DFT results

When neutral hydrogen at an interstitial site (H(i)) in Au4Ta [No. 12] (supercell of 30 atoms, under gold-rich conditions) is calculated with r²SCAN+SOC (remark: doubtful: it includes the strain energy of another functional's geometry), the formation enthalpy is 0.90 eV. We ran DFT-LDA on a neutral beryllium-on-tellurium antisite (Be(Te)) in ZnBeSeTe [No. 25] (32-atom host supercell, chemical potentials taken from the elemental phases) (remark: doubtful: it includes the strain energy of another functional's geometry) and found that its formation enthalpy is 4.48 eV. We ran r²SCAN+rVV10 on a neutral Sn vacancy (next to 3 Se) in Sn2SSe [R3m] (28-atom cell, from the pure elements) and found that its formation enthalpy is 1.00 eV. When a neutral calcium vacancy (V(Ca)) in InNi4Ca2Si3 [No. 115] (30-atom host supercell, chemical potentials taken from the elemental phases) is calculated with DFT (PBEsol), the formation enthalpy is 3.62 eV. When a neutral palladium vacancy (V(Pd)) (site 2 of 5) in AuPd14Mn [No. 123] (32-atom host supercell, chemical potentials taken from the elemental phases) is calculated with DFT (PBEsol), the formation enthalpy is 1.26 eV. When a neutral aluminum vacancy (V(Al)) (site 5 of 7) in Al3Co [No. 2] (supercell of 32 atoms, under cobalt-rich conditions) is calculated with BLYP (remark: doubtful: it includes the strain energy of another functional's geometry), the formation enthalpy is 0.16 eV. When a neutral palladium vacancy (V(Pd)) (site 2 of 5) in Ag3Pd12Rh [No. 123] (32-atom host supercell, chemical potentials taken from the elemental phases) is calculated with MACE-MPA-0 (machine-learned potential), the formation enthalpy is 1.18 eV. When neutral copper at an interstitial site (Cu(i)) in Tl2YRbCl6 [No. 146] (30-atom host supercell, chemical potentials taken from the elemental phases) is calculated with r2SCAN meta-GGA (remark: doubtful: it includes the strain energy of another functional's geometry), the formation enthalpy is 2.60 eV. We ran optPBE-vdW on a neutral germanium vacancy (V(Ge)) (site 7 of 7) in Ge7C [No. 44] (supercell of 32 atoms, under germanium-rich conditions) (remark: doubtful: it includes the strain energy of another functional's geometry) and found that its formation enthalpy is 0.45 eV. When the neutral iodine self-interstitial (I(i)) in TlLi2I3 [No. 115] (48-atom host supercell, chemical potentials taken from the elemental phases) is calculated with r2SCAN meta-GGA, the formation enthalpy is 1.06 eV. When a neutral H vacancy in Mg2FeH6 [Fm-3m] (36-atom cell, from the pure elements) is calculated with r2SCAN meta-GGA, the formation enthalpy is 1.36 eV. When the neutral scandium self-interstitial (Sc(i)) in NiScSi3 [No. 65] (50-atom host supercell, chemical potentials taken from the elemental phases) is calculated with DFT (PBEsol), the formation enthalpy is 1.16 eV.